First-principles data

According to r²SCAN+U and HSE06, rhombohedral CrTa<sub>3</sub>P<sub>6</sub>O<sub>24</sub> (R3, rhombohedral) has a max. thickness-shear k² of 0.2 %, a maximum effective transverse piezoelectric stress constant of a clamped thin film of 0.12 C m⁻² and an energy harvesting figure of merit in the optimum orientation of 0.17 GPa.